{"compound": "VTiCN", "space_group": "R3m, No. 160", "system": "at 7.5 GPa", "method": "r²SCAN", "cell parameter a [Å]": 2.940, "lattice parameter c [Å]": 14.49, "theoretical density [g/cm³]": 5.735, "nearest-neighbor distance averaged over all atoms [Å]": 2.067}
{"compound": "LaZnSi", "space_group": "I41md, No. 109", "method": "HSE03", "computed energy gap [eV]": 0.00}
{"compound": "K2S2O5", "space_group": "P21/m", "system": "-2.25% biaxial strain in the (001) plane, other dimensions held", "method": "PET-MAD-S 1.6+D3(BJ) (machine-learned potential)", "remark": "without LO-TO splitting", "highest phonon wavenumber at q = 0 (without LO–TO splitting) [cm^-1]": 1166}
{"compound": "Cd2NH", "space_group": "R-3m, No. 166", "system": "on the lattice of Ca2NH", "method": "DFT-LDA", "computed energy gap [eV]": 0.00}
{"compound": "ScGaAl2N4", "space_group": "Cmmm, No. 65", "system": "+2% biaxial strain in the (100) plane", "method": "GGA-PBEsol", "cell volume per atom [Å³/atom]": 9.7}
{"compound": "HfPd2Cu", "space_group": "P4/mmm, No. 123", "method": "DFT-LDA", "lowest zone-center optical phonon frequency (negative if imaginary) [cm^-1]": 115.7}
{"compound": "CaP3", "space_group": "C2/m, No. 12", "system": "on the lattice of BaP3", "method": "AM05", "computed smallest direct gap [eV]": 0.891}
{"compound": "Zr2RuIn", "space_group": "P4/mmm, No. 123", "method": "HSE", "remark": "without LO-TO splitting", "highest phonon wavenumber at q = 0 (without LO–TO splitting) [cm^-1]": 212}